DFT results

r2SCAN ΔSCF run on MgO (Fm-3m), B–Sc defect pair (B_Mg–Sc_Mg), charge 0, atom: Sc with 6 O at 2.02 to 2.48 Å, part of the defect (remark: such values missed their lab check, which had only other elements) finished: Sc 2p binding energy minus that of scandium substituting for magnesium in charge state +1 = -1.98 eV, initial-state component of the Sc 2p XPS chemical shift, referenced to scandium substituting for magnesium in the +1 charge state = -1.24 eV, final-state contribution to the Sc 2p core-level shift relative to Sc on the Mg site in charge state +1 = -0.74 eV
PBEsol ΔSCF on r2SCAN geometries run on wurtzite AlN (P63mc), Mg–Sc defect pair (Mg_Al–Sc_Al), charge -1, atom: Sc with 4 N at 2.00 to 2.09 Å, part of the defect (remark: such values missed their lab check, which had only other elements) finished: Sc 2p binding energy minus that of scandium substituting for aluminum in charge state 0 = -0.64 eV